Calculated properties

The reaction O-H* + Ru(EtCp)(dmpd) → O-Ru(EtCp)* + Hdmpd (Ru(EtCp)(dmpd) = (2,4-dimethylpentadienyl)(ethylcyclopentadienyl)ruthenium) at a full inhibitor layer of bis(dimethylamino)dimethylsilane (bound by SiMe2(NMe2)2 + H* → SiC4H12N* + C2H7N; 2.1 per nm²) on OH-terminated amorphous SiO2 (4.1 OH nm⁻²) (1.45 nm² cell, gas at 10 Pa) was studied in transition-state theory on r2SCAN+rVV10 (remark: not checked against measurements; one patch of a glass that a learned potential made; the slab has a lower form; with estimated vibrations), where its lg(r_net / s⁻¹) per site, competing pathways excluded, T = 150 °C equals -14.7, its lg(r_net / s⁻¹) per site, competing pathways excluded, T = 250 °C equals -10.9 and its lg(r_net / s⁻¹) per site, competing pathways excluded, T = 350 °C equals -8.3.
Within HSE06 hybrid DFT, oxygen vacancy in amorphous In–Ga–Zn–O (In:Ga:Zn = 1:1:2) (mean over 4 sites with 2 Ga + 1 Zn around the O site) (remark: a learned potential made the glass; not checked against measurements; the RPA puts such levels lower in energy; some of its traps are shallow in r2SCAN, and may ionise in a larger cell) is found to have a (+2/0) charge transition level below the CBM of -0.09 eV and an ε(+2/0) referenced downward from E_CBM, both charge states constrained to one site of -0.05 eV.